First-principles data

ωB97M-V/C-PCM//B3LYP-D4 gives aqueous ring-opening hydrolysis of Si(NH2)2NH(SiH2NH)2 (a cluster representing silicon nitride) via H3PO4-assisted Si–N cleavage at Si(NH2)2-NH (3 added explicit waters, c(etchant) = 1 mol/L, along the associative path) (remark: this method missed its lab check; the change with temperature is unreliable; another path, with a much lower barrier, may be taken instead; ωB97M-V's Si-N barriers are far below those from measured etch rates) a base-10 logarithm of the per-bond Eyring rate in s⁻¹ at 80 °C and an etchant concentration of 1 mol L⁻¹ of 4.6 and a base-10 logarithm of the per-bond Eyring rate in s⁻¹ at 160 °C and an etchant concentration of 1 mol L⁻¹ of 4.1.
r²SCAN-D4/SMD//B3LYP-D4 gives the aqueous cleavage of the Si-O bond of SiH2(OSiH3)-OSiH3 (a cluster model of hydrogen silsesquioxane) by water (helped by H3PO4) (3 further explicit waters, etchant at 1 mol/L, associative path) (remark: this method missed its lab check; the change with temperature is unreliable) a base-10 logarithm of the per-bond Eyring rate in s⁻¹ at 80 °C and an etchant concentration of 1 mol L⁻¹ of 1.3 and a base-10 logarithm of the per-bond Eyring rate in s⁻¹ at 160 °C and an etchant concentration of 1 mol L⁻¹ of 1.5.
ωB97M-V/C-PCM//B3LYP-D4 gives the aqueous oxidation of the Si-C bond of Si(OSiH3)3-CH3 (a cluster model of a low-k organosilicate) by peracetic acid (3 extra explicit H2O, [etchant] = 1 M, multistep oxidation pathway) (remark: this method missed its lab check; the change with temperature is unreliable; probably too high, as this functional overestimates saddles with a long O-O bond) a base-10 logarithm of the per-bond Eyring rate in s⁻¹ at 80 °C and an etchant concentration of 1 mol L⁻¹ of -15.7.
LC-ωPBE-D3(BJ)/SMD//B3LYP-D4 predicts that Si-H scission by OH⁻ (aq., Si(OSiH3)3-H cluster for native Si oxide) (3 added explicit waters, c(etchant) = 1 mol/L, along the associative path) (remark: this method missed its lab check; the change with temperature is unreliable) has a base-10 logarithm of the per-bond Eyring rate in s⁻¹ at 80 °C and an etchant concentration of 1 mol L⁻¹ of 3.6.
LC-ωPBE-D3(BJ)/SMD//B3LYP-D4 gives the aqueous-phase scission of the Si-C linkage by HF2⁻ in the SiF3-CH3 cluster representing an organosilicate low-κ dielectric (6 added explicit waters, c(etchant) = 1 mol/L, along the associative path) (remark: this method missed its lab check; the change with temperature is unreliable) a base-10 logarithm of the per-bond Eyring rate in s⁻¹ at 80 °C and an etchant concentration of 1 mol L⁻¹ of -5.8.
ωB97M-V/C-PCM//B3LYP-D4 gives the aqueous cleavage of the Si-Ge bond of SiH2(GeH3)-GeH3 (a cluster model of SiGe) by H2F3⁻ (3 further explicit waters, etchant at 1 mol/L, associative path) (remark: this method missed its lab check; the change with temperature is unreliable; ωB97M-V's barriers for Ge and SiGe are far above those from measured etch rates) a base-10 logarithm of the per-bond Eyring rate in s⁻¹ at 80 °C and an etchant concentration of 1 mol L⁻¹ of -2.4.
r²SCAN-D4/SMD//B3LYP-D4 gives Si–O bond cleavage in Si(OSiH3)(OH)2-OSiH3 (SiO2 cluster model) by HF with acetic acid in aqueous solution (1 M pre-complexed etchant, +3 explicit H2O, associative route) (remark: this method missed its lab check; the change with temperature is unreliable) a base-10 logarithm of the per-bond Eyring rate in s⁻¹ at 80 °C and a pre-associated etchant concentration of 1 mol L⁻¹ of 4.2.
LC-ωPBE-D3(BJ)/SMD//B3LYP-D4 predicts that the aqueous cleavage of the Si-O bond of SiH(SiH3)2-OH (a cluster model of silicon) by HF2⁻ (3 added explicit waters, c(etchant) = 1 mol/L, along the associative path) (remark: this method missed its lab check; the change with temperature is unreliable) has a base-10 logarithm of the per-bond Eyring rate in s⁻¹ at 80 °C and an etchant concentration of 1 mol L⁻¹ of 2.5.
LC-ωPBE-D3(BJ)/SMD//B3LYP-D4 predicts that acid hydrolysis of the Ta–O bond in the Ta2O5 cluster model TaO(OH)2-OTaO(OH)2 by aqueous H3O⁺ (3 additional explicit water molecules, 1 M etchant, hydrolysis) (remark: this method missed its lab check; the change with temperature is unreliable; the metal has fewer neighbors than in many solids, so may react far more easily than its film; the metal may hold too few waters; ωB97M-V's barriers on metals are below measured ones; forms with a further bridge, which can be much lower, were left out) has a base-10 logarithm of the per-bond Eyring rate in s⁻¹ at 80 °C and an etchant concentration of 1 mol L⁻¹ of 1.2 and a base-10 logarithm of the per-bond Eyring rate in s⁻¹ at 160 °C and an etchant concentration of 1 mol L⁻¹ of 3.2.
r²SCAN-D4/SMD//B3LYP-D4 gives the reaction of the OH⁻ anion with In(OH)2(H2O)–AsH2 (model compound for InAs) that cleaves the In–As linkage in water (3 additional explicit water molecules, 1 M etchant, hydrolysis) (remark: this method missed its lab check; the change with temperature is unreliable; the metal has fewer neighbors than in many solids, so may react far more easily than its film; the metal may hold too few waters; ωB97M-V's barriers on metals are below measured ones) a base-10 logarithm of the per-bond Eyring rate in s⁻¹ at 80 °C and an etchant concentration of 1 mol L⁻¹ of -3.0.
PBE0-D3(BJ)/SMD//B3LYP-D4 predicts that the Ge-Ge cleavage step of SiGe etching by aqueous HF (modeled with the Ge(SiH3)2(OH)-GeH3 cluster) (direct mechanism with no adduct intermediate, 3 additional explicit waters, etchant concentration 1 mol/L) (remark: this method missed its lab check; the change with temperature is unreliable; ωB97M-V's barriers for Ge and SiGe are far above those from measured etch rates) has a base-10 logarithm of the per-bond Eyring rate in s⁻¹ at 80 °C and an etchant concentration of 1 mol L⁻¹ of -9.2.
ωB97M-V/C-PCM//B3LYP-D4 gives aqueous Si–N hydrolysis assisted by H3PO4 at the Si(NH2)-NH corner site of a Si4(NH)6 cage cluster model of silicon nitride with the remaining corners capped by H (3 added explicit waters, c(etchant) = 1 mol/L, along the associative path) (remark: this method missed its lab check; the change with temperature is unreliable; ωB97M-V's Si-N barriers are far below those from measured etch rates) a base-10 logarithm of the per-bond Eyring rate in s⁻¹ at 80 °C and an etchant concentration of 1 mol L⁻¹ of 7.5 and a base-10 logarithm of the per-bond Eyring rate in s⁻¹ at 160 °C and an etchant concentration of 1 mol L⁻¹ of 6.5.
PBE0-D3(BJ)/SMD//B3LYP-D4 predicts that the aqueous reaction Hf(OH)3-OSi(OH)3 + H3PO4 (Hf–O cleavage, Hf silicate cluster model) (with 3 extra explicit water molecules and 1 M etchant, route where the new group first attaches to the metal) (remark: this method missed its lab check; the change with temperature is unreliable; the metal has fewer neighbors than in many solids, so may react far more easily than its film; the metal may hold too few waters; ωB97M-V's barriers on metals are below measured ones; forms with a further bridge, which can be much lower, were left out) has a base-10 logarithm of the per-bond Eyring rate in s⁻¹ at 80 °C and an etchant concentration of 1 mol L⁻¹ of 4.0 and a base-10 logarithm of the per-bond Eyring rate in s⁻¹ at 160 °C and an etchant concentration of 1 mol L⁻¹ of 5.5.
LC-ωPBE-D3(BJ)/SMD//B3LYP-D4 predicts that the aqueous cleavage of the Si-O bond of Si(CH3)2(CH2OC(O)(C(CH3)(=CH2)))-OCH2CH3 by OH⁻ (3 added explicit waters, c(etchant) = 1 mol/L, along the associative path) (remark: this method missed its lab check; the change with temperature is unreliable) has a base-10 logarithm of the per-bond Eyring rate in s⁻¹ at 80 °C and an etchant concentration of 1 mol L⁻¹ of 1.3.
LC-ωPBE-D3(BJ)/SMD//B3LYP-D4 predicts that the aqueous cleavage of the Si-Si bond of SiF-Si under the dimer of a nine-atom cage cut from Si(100) and capped with H (a cluster model of silicon) by HF (3 added explicit waters, c(etchant) = 1 mol/L, along the associative path) (remark: this method missed its lab check; the change with temperature is unreliable) has a base-10 logarithm of the per-bond Eyring rate in s⁻¹ at 80 °C and an etchant concentration of 1 mol L⁻¹ of -3.4.
LC-ωPBE-D3(BJ)/SMD//B3LYP-D4 predicts that the cleavage of the Si–O bond in the Hf silicate model cluster Si(OH)3-OHf(OH)3 by aqueous HF2⁻ (3 added explicit waters, c(etchant) = 1 mol/L, along the associative path) (remark: this method missed its lab check; the change with temperature is unreliable; the metal has fewer neighbors than in many solids, so may react far more easily than its film; the metal may hold too few waters; forms with a further bridge, which can be much lower, were left out) has a base-10 logarithm of the per-bond Eyring rate in s⁻¹ at 80 °C and an etchant concentration of 1 mol L⁻¹ of 4.5.
LC-ωPBE-D3(BJ)/SMD//B3LYP-D4 gives the aqueous GeH(SiH3)2-SiH3 + F⁻ reaction (Ge–Si cleavage, SiGe cluster model) (direct mechanism with no adduct intermediate, 3 additional explicit waters, etchant concentration 1 mol/L) (remark: this method missed its lab check; the change with temperature is unreliable; ωB97M-V's barriers for Ge and SiGe are far above those from measured etch rates) a base-10 logarithm of the per-bond Eyring rate in s⁻¹ at 80 °C and an etchant concentration of 1 mol L⁻¹ of -17.1.
PBE0-D3(BJ)/SMD//B3LYP-D4 predicts that ethylenediamine-assisted hydrolysis of the Si–O bond in the low-k organosilicate cluster model Si(CH3)3–OSiH3 in aqueous solution (3 added explicit waters, c(etchant) = 1 mol/L, along the associative path) (remark: this method missed its lab check; the change with temperature is unreliable) has a base-10 logarithm of the per-bond Eyring rate in s⁻¹ at 80 °C and an etchant concentration of 1 mol L⁻¹ of -2.1.
r²SCAN-D4/SMD//B3LYP-D4 gives the aqueous cleavage of the Si-O bond of Si(CH3)3-OSiH3 (a cluster model of a low-k organosilicate) by water (helped by H2PO4⁻) (direct mechanism with no adduct intermediate, 3 additional explicit waters, etchant concentration 1 mol/L) (remark: this method missed its lab check; the change with temperature is unreliable) a base-10 logarithm of the per-bond Eyring rate in s⁻¹ at 80 °C and an etchant concentration of 1 mol L⁻¹ of -7.9 and a base-10 logarithm of the per-bond Eyring rate in s⁻¹ at 160 °C and an etchant concentration of 1 mol L⁻¹ of -5.6.
LC-ωPBE-D3(BJ)/SMD//B3LYP-D4 gives the aqueous cleavage of the In-O bond of [In(OH)3-OSi(OH)3]⁻ (a cluster model of a silicate of In) by acid hydrolysis with H3O⁺ (3 additional explicit water molecules, 1 M etchant, hydrolysis) (remark: this method missed its lab check; the change with temperature is unreliable; the metal has fewer neighbors than in many solids, so may react far more easily than its film; the metal may hold too few waters; ωB97M-V's barriers on metals are below measured ones; forms with a further bridge, which can be much lower, were left out) a base-10 logarithm of the per-bond Eyring rate in s⁻¹ at 80 °C and an etchant concentration of 1 mol L⁻¹ of 7.1 and a base-10 logarithm of the per-bond Eyring rate in s⁻¹ at 160 °C and an etchant concentration of 1 mol L⁻¹ of 8.1.
LC-ωPBE-D3(BJ)/SMD//B3LYP-D4 gives the aqueous oxidation of the Si-Si bond of Si(GeH3)(SiH3)(OH)-SiH3 (a cluster model of SiGe) by peracetic acid (3 extra explicit H2O, [etchant] = 1 M, multistep oxidation pathway) (remark: this method missed its lab check; the change with temperature is unreliable) a base-10 logarithm of the per-bond Eyring rate in s⁻¹ at 80 °C and an etchant concentration of 1 mol L⁻¹ of -5.2.
PBE0-D3(BJ)/SMD//B3LYP-D4 predicts that aqueous-phase rupture of the Si–O linkage in Si(OH)2F-OSi(OH)3, a cluster mimicking SiO2, by OH⁻ in the presence of N(CH3)4⁺ (1 M pre-complexed etchant, +3 explicit H2O, associative route) (remark: this method missed its lab check; the change with temperature is unreliable) has a base-10 logarithm of the per-bond Eyring rate in s⁻¹ at 80 °C and a pre-associated etchant concentration of 1 mol L⁻¹ of 5.5.
ωB97M-V/C-PCM//B3LYP-D4 predicts that the aqueous oxidation of the Ge-Si bond of Ge(GeH3)(SiH3)(OH)-SiH3 (a cluster model of SiGe) by peracetic acid (3 further explicit waters, etchant at 1 mol/L, multistep oxidation) (remark: this method missed its lab check; the change with temperature is unreliable; ωB97M-V's barriers for Ge and SiGe are far above those from measured etch rates) has a base-10 logarithm of the per-bond Eyring rate in s⁻¹ at 80 °C and an etchant concentration of 1 mol L⁻¹ of -4.0.
r²SCAN-D4/SMD//B3LYP-D4 gives the aqueous cleavage of the Ga-As bond of Ga(OH)2(H2O)-AsH2 (a cluster model of GaAs) by HBr (3 further explicit waters, etchant at 1 mol/L, its parts already together, a path on which the metal first binds the new group) (remark: this method missed its lab check; the change with temperature is unreliable; the metal has fewer neighbors than in many solids, so may react far more easily than its film; the metal may hold too few waters; ωB97M-V's barriers on metals are below measured ones) a base-10 logarithm of the per-bond Eyring rate in s⁻¹ at 80 °C and a pre-associated etchant concentration of 1 mol L⁻¹ of 3.0.
PBE0-D3(BJ)/SMD//B3LYP-D4 gives the aqueous oxidation of the Ge-Ge bond of Ge(GeH3)2(OH)-GeH3 (a cluster model of germanium) by HO2⁻ (3 further explicit waters, etchant at 1 mol/L, one-step oxidation) (remark: this method missed its lab check; the change with temperature is unreliable; ωB97M-V's barriers for Ge and SiGe are far above those from measured etch rates) a base-10 logarithm of the per-bond Eyring rate in s⁻¹ at 80 °C and an etchant concentration of 1 mol L⁻¹ of 1.2.
r²SCAN-D4/SMD//B3LYP-D4 gives the reaction of the OH⁻ anion with Si(OH)2F–OSiH3 (model compound for SiO2) that cleaves the Si–O linkage in water (2 added explicit waters, c(etchant) = 1 mol/L, along the associative path) (remark: this method missed its lab check; the change with temperature is unreliable) a base-10 logarithm of the per-bond Eyring rate in s⁻¹ at 80 °C and an etchant concentration of 1 mol L⁻¹ of 4.8.
LC-ωPBE-D3(BJ)/SMD//B3LYP-D4 gives H3PO4 attack on Si(OH)2F-OH in water with cleavage of the Si-O bond (3 added explicit waters, c(etchant) = 1 mol/L, along the associative path) (remark: this method missed its lab check; the change with temperature is unreliable) a base-10 logarithm of the per-bond Eyring rate in s⁻¹ at 80 °C and an etchant concentration of 1 mol L⁻¹ of 4.3 and a base-10 logarithm of the per-bond Eyring rate in s⁻¹ at 160 °C and an etchant concentration of 1 mol L⁻¹ of 4.0.
ωB97M-V/C-PCM//B3LYP-D4 predicts that Ge-Ge bond cleavage by HF in the germanium cluster model GeH2(GeH3)-GeH3 in water (direct mechanism with no adduct intermediate, 3 additional explicit waters, etchant concentration 1 mol/L) (remark: this method missed its lab check; the change with temperature is unreliable; ωB97M-V's barriers for Ge and SiGe are far above those from measured etch rates) has a base-10 logarithm of the per-bond Eyring rate in s⁻¹ at 80 °C and an etchant concentration of 1 mol L⁻¹ of -14.0.
ωB97M-V/C-PCM//B3LYP-D4 gives the wet-etch step in which aqueous H3O⁺ hydrolyzes the Si-C bond of a Si(OH)3-CH2SiH3 cluster representing SiC or SiCO (1 further explicit water, etchant at 1 mol/L, dissociative path) (remark: this method missed its lab check; the change with temperature is unreliable; with so few waters the separated reactants lie too high, so the etchant seems too reactive) a base-10 logarithm of the per-bond Eyring rate in s⁻¹ at 80 °C and an etchant concentration of 1 mol L⁻¹ of -9.6 and a base-10 logarithm of the per-bond Eyring rate in s⁻¹ at 160 °C and an etchant concentration of 1 mol L⁻¹ of -6.9.
PBE0-D3(BJ)/SMD//B3LYP-D4 predicts that the aqueous oxidation of the Si-Si bond of SiH2F-SiH3 (a cluster model of silicon) by HO2⁻ (3 further explicit waters, etchant at 1 mol/L, multistep oxidation) (remark: this method missed its lab check; the change with temperature is unreliable) has a base-10 logarithm of the per-bond Eyring rate in s⁻¹ at 80 °C and an etchant concentration of 1 mol L⁻¹ of 8.5.
DLPNO-CCSD(T)/CBS//B3LYP-D4 plus ωB97M-V/SMD solvation gives the aqueous cleavage of the Si-H bond of SiH(SiH3)2-H (a cluster model of silicon) by water (2 further explicit waters, in pure water, direct path with no adduct) (remark: this method missed its lab check; the change with temperature is unreliable) a log₁₀(k_TST/s⁻¹) per bond (pure H₂O, 80 °C) of -12.2 and a log₁₀(k_TST/s⁻¹) per bond (pure H₂O, 160 °C) of -9.3.
r²SCAN-D4/SMD//B3LYP-D4 predicts that H3O⁺-assisted Si–O bond cleavage by HF in the low-k organosilicate cluster model Si(CH3)2(OH)-OSiH3 in aqueous solution (extra explicit H2O: 3, etchant: 1 mol/L, preassociated, pathway: direct, no adduct) (remark: this method missed its lab check; the change with temperature is unreliable) has a base-10 logarithm of the per-bond Eyring rate in s⁻¹ at 80 °C and a pre-associated etchant concentration of 1 mol L⁻¹ of -0.5.